Simulation summary

When an N vacancy with added H near the interface of Si3N4 on Si(001) (3.7 Å into the amorphous Si3N4 from interface 1) is calculated with HISS (remark: one site in one model; the passivant doesn't stay bonded at the defect; its depth differs with its charge; not checked against measurements), the energy released on binding a free H atom, with the defect in charge state +1 both before and after is 2.13 eV and the E_bind (isolated H atom reference, EF = E_VBM(Si), > 0 if bound) is 2.63 eV.